First-principles data

Task: estimate the HSE06 result for O vacancy with added S near the amorphous HfO2/amorphous SiO2 interface (at a depth of 0.3 Å in amorphous HfO2 from interface 1) (remark: one site in one model; a metastable level; the glass itself may hold the carrier; this method missed its lab check).
Answer: defect level (+1/0) above E_V of a-HfO2 0.87 eV